First-principles data

According to GFN1-xTB (tight binding), NbW2MoS8 [Pmm2] has a theoretical electronic band gap of 0.00 eV.